## δ-ZnCl2(100), ligand transfer Cl* + Zn(C2H5)2 → C2H5* + ZnCl(C2H5), which hands C2H5 to a top Zn atom (originally bonded to 4 Cl), 1.82 nm² cell
r2SCAN+rVV10 results
r(C–Zn) for the newly formed bond, product: 1.96 Å